DFT results

When MgPdF6 in P-1 is calculated with r2SCAN+rVV10, the bulk modulus B is 36 GPa.
When Li5NCl2 in R-3m is calculated with DFT (r2SCAN), the atomic volume is 13.5 Å^3/atom.
We ran DFT (r2SCAN) on Cs2NaVO4 in P2_1/m and found that its modulus of rigidity is 16.5 GPa and its elastic modulus (E) is 43 GPa.
When Li7CuGa2 in Imma is calculated with DFT-PBE, the net magnetization is 0.00 μB/atom.